DFT results

1. NiPtHfO₆ (#102): r2SCAN+U rms displacement along one axis at 0 K (Ni) 0.038 Å, rms displacement along one axis at 0 K (Pt) 0.025 Å, rms displacement along one axis at 0 K (Hf) 0.031 Å, rms displacement along one axis at 0 K (O) 0.055 Å
2. Ba₂Y(BO₃)₂Cl (#11): DFT (r2SCAN) rms displacement along one axis at 0 K (Ba) 0.039 Å, rms displacement along one axis at 0 K (Y) 0.035 Å, rms displacement along one axis at 0 K (B) 0.053 Å, rms displacement along one axis at 0 K (O) 0.062 Å, rms displacement along one axis at 0 K (Cl) 0.066 Å